DFT results

According to DFT (LDA), 2H-AlAuO₂ (space group P6₃/mmc) has a volume of 10.8 Å³ per atom.